Crystal	Symmetry	Case	Method	Remark	Defect formation energy [eV]
Pt2S2SeTe	P2/m	neutral Te vacancy, 24-atom cell, from the pure elements	DFT-HSE06	doubtful: it includes the strain energy of another functional's geometry	1.14
KLaFe2O6	P4/mmm	neutral K-on-La antisite, 40-atom cell, from the pure elements	DFT-HSE06	doubtful: it includes the strain energy of another functional's geometry	9.22
orthorhombic Ga₅InP₆	Pmm2	neutral Ga-site vacancy (V_Ga) (site 2 of 3), 24-site supercell, all Δμ = 0 relative to the elemental phases	PET-OMat-S (machine-learned potential)	-	4.24
monoclinic Cd₆SSe₃Te₂	Pm	neutral Se antisite on the Te site (Se_Te) (site 1 of 2), 24-site supercell, all Δμ = 0 relative to the elemental phases	DFT (LDA)	doubtful: it includes the strain energy of another functional's geometry	-0.40
V4Mo3	R-3m	neutral Mo vacancy (next to 8 V), 28-atom cell, V-rich	DFT-HSE06	doubtful: it includes the strain energy of another functional's geometry	3.42
rhombohedral CrCsTe₂	R-3m	neutral Te antisite on the Cr site (Te_Cr), 28-site supercell, all Δμ = 0 relative to the elemental phases	DFT-PBEsol	-	1.29
rhombohedral ordered In₀.₂Ga₀.₈P₀.₈As₀.₂	R3m	neutral P antisite on the Ga site (P_Ga) (site 4 of 4), 30-site supercell, all Δμ = 0 relative to the elemental phases	DFT-PBEsol	-	2.58
monoclinic Au₃Mg₂Y₃Zn	Cm	neutral Au-site vacancy (V_Au) (next to 2 Mg, 6 Y and 1 Zn), 27-site supercell, all Δμ = 0 relative to the elemental phases	r²SCAN+SOC	doubtful: it includes the strain energy of another functional's geometry	2.68
tetragonal CuInNi₂	I-4m2	neutral Ni-site vacancy (V_Ni) (site 2 of 2), 32-site supercell, all Δμ = 0 relative to the elemental phases	DFT-HSE06	doubtful: it includes the strain energy of another functional's geometry	0.47
GaF3	Cmcm	neutral F vacancy (site 2 of 4), 24-atom cell, Ga-rich	PET-OMat-S (machine-learned potential)	-	1.77
orthorhombic ordered In₀.₇₅Al₀.₂₅N	Pmn2₁	neutral In antisite on the Al site (In_Al), 32-site supercell, all Δμ = 0 relative to the elemental phases	DFT-HSE06	doubtful: it includes the strain energy of another functional's geometry	2.61
rhombohedral CoFe₄Ge₂	R-3m	neutral Ge-site vacancy (V_Ge), 28-site supercell, all Δμ = 0 relative to the elemental phases	SOGGA11	doubtful: it includes the strain energy of another functional's geometry	1.00
PdSe6Cl2	P21/c	neutral Pd vacancy, 36-atom cell, from the pure elements	rVV10	-	1.65
orthorhombic O₈Sn₇Zn	Amm2	neutral Sn-site vacancy (V_Sn) (site 1 of 5), 32-site supercell, all Δμ = 0 relative to the elemental phases	r²SCAN+D3(BJ)	-	2.18
Mg2Ge	P31m	neutral Ge vacancy (site 2 of 2), 27-atom cell, Ge-rich	WC	doubtful: it includes the strain energy of another functional's geometry	1.65
tetragonal As₂In₄NP	P-42m	neutral N-site vacancy (V_N), 32-site supercell, all Δμ = 0 relative to the elemental phases	DFT-PBEsol	-	0.95